At the LAK on r2SCAN geometries level, an H atom (neighbours Ga at 1.79 Å (which has 5 O), In at 1.97 Å (5 O); nearest O at 2.45 and 2.56 Å) at an O vacancy with one H 3.7 Å away (charge 0; as H on metal; the missing O was bonded to 2 In and 1 Ga; the metals nearest to the vacant site are In at 2.0 Å, Zn at 2.2 Å, Zn at 2.6 Å, Zn at 2.7 Å and Ga at 2.9 Å) in InGaZnO4 quenched into the amorphous state at 270 K ps⁻¹ (remark: not checked against measurements; a learned potential made the glass; it may ionize in a larger cell) shows a ¹H isotropic hyperfine coupling constant of 26.8 MHz, an A_min(¹H) (hyperfine principal value of smallest magnitude) of 25.0 MHz, a principal ¹H hyperfine coupling constant of intermediate magnitude of 26.1 MHz and a ¹H hyperfine interaction along the principal axis of strongest coupling of 29.3 MHz.

According to PBE0-D3(BJ)//ωB97X-D3(BJ), the product complex of the gas-phase protolysis Hf(N(CH3)2)3Cp + CH3OH → Hf(N(CH3)2)2(CH3O)Cp + HN(CH3)2 (singlet state) (remark: not checked against measurements) has a H_rel (298 K, separated reactants as zero) of -98.2 kJ mol⁻¹.

According to LAK ΔSCF on r2SCAN geometries, an O atom (neighbours Ga at 1.94 Å (which has 4 O), Ga at 1.97 Å (4 O), Zn at 2.05 Å (4 O), In at 2.28 Å (6 O); 3.81 Å from the defect) at an O vacancy with one H 3.6 Å away (charge -1; as H on metal; the missing O was bonded to 2 In and 2 Zn; the metals nearest to the vacant site are In at 1.8 Å, In at 2.1 Å, Zn at 2.3 Å, Zn at 2.4 Å and In at 3.5 Å) in a-InGaZnO (In:Ga:Zn = 1:1:4) (remark: not checked against measurements; a learned potential made the glass; it may ionize in a larger cell; metals trap two of the electrons, and in HSE06 such forms are almost never as stable as charge +1; without the cell's charged background, about 0.2 eV higher per unit of positive charge) has an O 1s core-level binding energy shift relative to the O average in the defect-free film of 0.41 eV.

According to TASK on r2SCAN geometries, heavily zinc-doped GaP (F-43m, 1.5×10²¹ dopant atoms/cm³ on 6.25% of the gallium sites) (neutral dopants in a periodic supercell, undoped r2SCAN lattice parameters, without SOC) (remark: the same calculation in HSE06 missed its lab check) has a Drude effective mass for an equal density of holes in the rigid bands of the undoped host of 0.461 m0 and an unscreened plasma energy of the undoped host in the rigid-band approximation at the same hole concentration of 2.15 eV.

At the optB88-vdW on rev-vdW-DF2 geometries level, an ordered monolayer of the alkyne C20H38 (C-H* + R-C≡CH → C-CH=CHR*, R = octadecyl) on H-capped diamond(111), each top C atom bonded to exactly one H (grafting density 5.21 molecules/nm², 2 per simulation cell) (remark: this kind of calculation missed its lab check; such changes were mostly too negative) shows a ΔWF upon coating (vacuum-level offset, band bending not included) of -0.37 eV.

According to DD-PBE0 on HSE06 geometries, a Ge–Cu defect pair (Ge_Si–Cu_i) in quartz (silicon dioxide) in #154 (charge 0, spin 1/2, about C1 symmetry, nucleus: O with 1 Si at 1.60 Å and 1 Ge at 1.81 Å, 3.2 Å from the atom with the most spin) (remark: this charge is never the stable one) has a ¹⁷O hyperfine coupling (Axx + Ayy + Azz)/3 of -84.4 MHz, a ¹⁷O dipolar hyperfine coupling T (A∥ = a_iso + 2T) of -20.7 MHz, a ¹⁷O nuclear quadrupole coupling e²Qq/h of -4.80 MHz and a Voronoi atomic spin population ρ of 0.121 electrons.

At the PBEsol + Kubo-Greenwood level, randomly placed Ti atoms on Al sites in IrAl in Pm-3m (6.1 per 100 lattice sites, or 12% of the Al sites, atoms at rest, averaged over directions) (remark: over 15% unsure, as the sampled cells differ; spin-orbit coupling, which is left out, would probably raise it; a cell changed shape, which a film might not allow) shows a residual electrical resistivity of 71.5 micro-ohm cm and a specific residual resistivity of the defects ρ0/c of 12 μΩ cm per % of sites.

According to r2SCAN with a full core hole, an O atom (neighbours Zn at 2.05 Å (which has 4 O), In at 2.21 Å (5 O), In at 2.22 Å (5 O), In at 2.27 Å (5 O); 1.64 Å from the defect) at an O vacancy (charge +2; the missing O was bonded to 2 In and 1 Zn; nearest metals Zn at 1.9 Å, In at 2.2 Å, In at 2.3 Å, In at 3.2 Å and In at 3.5 Å) in amorphous In-Ga-Zn oxide (In:Ga:Zn = 10:1:1) (1 eV broadening, energy scale calibrated to ZnO's measured peak) (remark: such values missed their lab check; a learned potential made the glass) has an O K-edge absorption onset at a cross section of 0.25 Mb of 531.33 eV, a center of mass of the O K-edge XAS spectrum between 528 and 548 eV of 538.19 eV, an energy of the 1st of 2 peaks in the oxygen K-edge X-ray absorption spectrum of 532.9 eV and a position of the 2nd of 2 oxygen K-edge absorption peaks of 538.5 eV.

According to r2SCAN meta-GGA, a Ga atom (neighbours O at 1.84, 1.85 and 1.87 Å; H at 1.58 Å; nearest metal Ga at 2.90 Å; 1.58 Å from the defect) at an O vacancy with one H 3.0 Å away (charge -1; as H on metal; the missing O was bonded to 3 Ga; the metals nearest to the vacant site are Ga at 1.4 Å, Ga at 1.7 Å, Ga at 2.2 Å, Ga at 3.5 Å and Ga at 3.5 Å) in amorphous indium-gallium oxide (1:5 In:Ga) (remark: such values missed their lab check; a learned potential made the glass; metals trap two of the electrons, and in HSE06 such forms are almost never as stable as charge +1; includes a lasting rearrangement of the glass) has a C_Q(⁷¹Ga) of 7.9 MHz and an electric-field-gradient (EFG) asymmetry η of 0.80.

According to B3LYP-D4/C-PCM, the first transition state in the aqueous cleavage of the Ga-N bond of GaF2(H2O)-NHGa(OH)2(H2O) (a cluster model of GaN) by H2O2 (keeping its O-O bond) (3 further explicit waters, etchant at 1 mol/L, a path on which the metal first binds the new group; at this point: 2 Ga-O bonds form and H transfer) has a Ga–N distance to the leaving group of 1.967 Å, a modulus of the imaginary frequency ωi of 73 cm-1, a forming Ga–O bond distance of 2.750 Å and a forming bond–leaving group bond angle of 74 degrees.

At the RPBE//rev-vdW-DF2 level, atomic O adsorbed on Ru(10-15) precovered with 8.9 O per nm² (1.69 nm² cell) (remark: the same calculation in rev-vdW-DF2 missed its lab check on clean surfaces; the layer rearranges into a lower form than its reference; the search may have missed a lower arrangement of the layer) shows a formation energy referenced to gas-phase H2O and H2 of 0.83 eV.

According to PBEsol ΔSCF on r2SCAN+rVV10 geometries, a Cl atom (in Cl2Ti; bonded to Ti, and to Zn of the surface) of the adsorbed product of the step TiCl3* → TiCl2* + Cl* (earlier: TiCl4 dissociates at its bond to Cl) on bare wurtzite ZnO(10-10) surface (adsorbate coverage of 0.75 per nm²) (remark: not checked against measurements; the product may have lower forms) has a ΔBE(Cl 2p3/2) vs. Cl bonded to Ti in TiCl4(g) of -2.22 eV.

According to r2SCAN with HSE06 band edges + a polaron self-interaction correction, a substitutional Cd impurity at the Hf site (Cd_Hf) in HfZrO4 (HZO) in #2 (alloy with ordered site occupancies) (remark: a charge may not be stable; such peaks were too low in GaN) has an emission maximum assuming radiative electron capture by a center of charge -1 of 3.08 eV.

At the RPBE+D4 level, lattice diffusion of O in Ir (remark: the same calculation in r2SCAN missed its lab check) shows an interstitial O migration barrier of 2.35 eV.

According to rev-vdW-DF2, SiHCH3(ads) → CH3(ads) + SiH(ads) on mixed-terminated (Si/Ti) Ti5Si3(0001) (remark: this method missed its lab check; the program warned about an electronic state; the barrier may be too low, as DFT didn't follow the whole path) has a transition-state energy relative to the adsorbed reactant of 1.06 eV.

At the ωB97X-D3(BJ) level, the gas-phase protolysis TiCpCl3 + N2H4 → Ti(NH2NH)CpCl2 + HCl shows a first reactant's reacting Ti–Cl bond length of 2.21 Å, a Mayer bond order (MBO) of the reactive Ti–Cl bond in the first reactant of 1.14, a Hirshfeld charge of Ti in the first reactant of 0.35 e, an internuclear distance of the reacting H–N bond in the second reactant of 1.02 Å and a Mayer bond order (MBO) of the reactive H–N bond in the second reactant of 0.99.

At the r2SCAN+rVV10 level, an unsupported (0001)-oriented slab of 6 cation layers from the P-3m1 hexagonal polymorph of La2O3 (indexed on a 3.9 × 3.9 × 6.1 Å cell, 2×2 cell, bare, doped with 1 Si for La and 1 N for O per 53 Å² cell, dopants in the second cation layer) (remark: this method missed its lab check) shows a segregation energy relative to the film center (negative = favorable) of -0.221 eV per Si.

At the r2SCAN meta-GGA level, a C–La defect pair (C_Al–La_Al) in sapphire (aluminium oxide) (q = -1) shows a Bader charge on a single O atom at 1.1 Å from the defect centre of -1.45 e, a mean Bader charge per atom for 2 O atoms lying 2.3 Å from the defect center of -1.62 e, a Bader charge on a single O atom at 2.6 Å from the defect centre of -1.62 e, a Bader charge on a single Al atom at 2.6 Å from the defect centre of 2.50 e, a Bader charge on a single O atom at 2.7 Å from the defect centre of -1.49 e and a mean Bader charge per atom for 2 O atoms lying 2.8 Å from the defect center of -1.58 e.

According to PBEsol on r2SCAN geometries, the recoil ejection of H from the surface of Si(110), with one H on each top Si atom, then modified (added HCl: 2.4 per nm²) (kick along the outward normal to the H atom, which has 1 H-Si bond to the surface and is outermost, 1.25 nm² cell at 0 K) (remark: the same calculation in r2SCAN missed its lab check on differences between elements' cohesive energies) has a vertical dissociation energy for removing a neutral hydrogen atom at fixed geometry of 3.72 eV.

According to ωB97M-V/C-PCM//B3LYP-D4, B-O bond cleavage in B(OH)2-OSi(OH)3 (a borosilicate glass cluster model) by F⁻ in aqueous solution (2 added explicit waters, c(etchant) = 1 mol/L, along the associative path) (remark: this method missed its lab check) has a ΔG‡ at 25 °C (maximum rise in G from the reactants or any prior minimum) of 77.5 kJ mol⁻¹ and a base-10 logarithm of the per-bond Eyring rate in s⁻¹ at 25 °C and an etchant concentration of 1 mol L⁻¹ of -0.8.

According to RPBE, interfacial Au in the Cu(111)/Ta-TaN(0001) coincidence interface (Ta-terminated TaN, WC structure type) (1 solute per 0.66 nm², 4:3 surface unit cell match, twist angle 30°, TaN strain -0.6% and -0.6%) (remark: the same calculation in r2SCAN missed its lab check; an idealized interface, with no sites tried inside the TaN; the conductor would break within itself first) has a free-surface minus interface segregation energy per solute atom (Rice-Wang, negative = embrittling), with the solute on the TaN fracture surface of -1.16 eV.

According to r2SCAN+rVV10, the reaction C=C + HCl → C(Cl)-CH of one molecule with one C=C bond in amorphous hydrogenated carbon (a-C:H) containing 36 at.% hydrogen (C96H54 model) (for one 1.36 Å C=C bond taken as typical, the attacked C having 3 C neighbours and the other double-bonded C having 3 C neighbours at 117°, 117° to the bond axis) (remark: the glass is a bond-switching model; the molecule is no longer intact at the start) has a ZPE correction to the energy of the unreacted molecule next to the bond (relative to the free gas and bare glass) of 0.10 eV.

At the ωB97X-D3(BJ) level, the homogeneous gas reaction OsO4 + CH3OH → OsO3(CH3O)(OH) (addition route) shows a Hirshfeld charge of Os in the first reactant of 0.97 e, an internuclear distance of the reacting H–O bond in the second reactant of 0.96 Å and a Mayer bond order (MBO) of the reactive H–O bond in the second reactant of 0.98.

According to RPBE//rev-vdW-DF2, the reaction AlH2(Cp)* → AlH2* + (Cp)* on Al-terminated Ni2Al3(10-11) (remark: an earlier saddle may be higher; no saddle was found on the path) has an Ea,app along the proposed path (gas-phase reactant as reference) of -1.06 eV.